Computed values

| formula | symmetry | system | method | remark | formation enthalpy [eV] |
|---|---|---|---|---|---|
| MgSnIn4Se8 | R3m | neutral Se vacancy (next to 3 In and 1 Sn), 28-atom cell, from the pure elements | SevenNet-0 (machine-learned potential) | - | 0.88 |
| Rh2SrO6 | P-31m | neutral O vacancy defect, supercell size: 27 atoms, reference: pure elements | DFT-PBEsol | doubtful | 1.92 |
| Au | R-3m | neutral O interstitial, supercell size: 27 atoms, reference: pure elements | rVV10 | doubtful | 0.94 |
| AlNi9Ta2 | P4/mmm | neutral Al-on-Ni antisite defect (site 4 of 4), supercell size: 48 atoms, reference: pure elements | DFT-PBEsol | - | 1.01 |
| Ag3Al5 | P4mm | neutral Al-on-Ag antisite (site 2 of 3), 32-atom cell, Al-rich | PET-OMAD-S (machine-learned potential) | - | -0.13 |
| Zn4PdPt2 | I4/mmm | neutral Zn-on-Pt antisite defect, supercell size: 28 atoms, reference: pure elements | DFT-PBEsol | - | 1.28 |
| NbIrNi4 | F-43m | neutral Ir-on-Nb antisite, 24-atom cell, from the pure elements | rVV10 | doubtful: it includes the strain energy of another functional's geometry | 2.14 |
| SnRu | Pm-3m | neutral H interstitial, Sn-rich environment, 32 atoms per supercell | revTPSS | doubtful: it includes the strain energy of another functional's geometry | 1.30 |
| Pd3AgZn | C2/m | neutral Ag vacancy, 30-atom cell, from the pure elements | DFT-HSE06 | doubtful: it includes the strain energy of another functional's geometry | 1.40 |
| ordered Ge0.3125Si0.6875 | P3m1 | neutral Ge vacancy defect (site 2 of 5), Si-rich environment, 64 atoms per supercell | rMS-RPBEl | doubtful: it includes the strain energy of another functional's geometry | 2.75 |
| InBaTeO6 | P312 | neutral In self-interstitial, supercell size: 27 atoms, reference: pure elements | DFT-HSE06 | doubtful: it includes the strain energy of another functional's geometry | -8.81 |
| Ni4La2P3 | I-4m2 | neutral La vacancy defect, supercell size: 36 atoms, reference: pure elements | MACE-MPA-0 (machine-learned potential) | - | 4.14 |
| Ga2Ir2Ta2Zr | R-3m | neutral Ir-on-Ta antisite defect, supercell size: 28 atoms, reference: pure elements | MS0 | doubtful: it includes the strain energy of another functional's geometry | 0.34 |
| LaMnAl3 | Pm-3m | neutral Al-on-La antisite, 40-atom cell, from the pure elements | DFT (LDA) | doubtful: it includes the strain energy of another functional's geometry | 3.51 |
| InSc2MgN | P4/mmm | neutral Sc-on-Mg antisite defect, supercell size: 30 atoms, reference: pure elements | SevenNet-0 (machine-learned potential) | - | -1.05 |
| Hg6BeTe7 | R3 | neutral Te self-interstitial, supercell size: 28 atoms, reference: pure elements | DFT-HSE06 | doubtful: it includes the strain energy of another functional's geometry | 1.73 |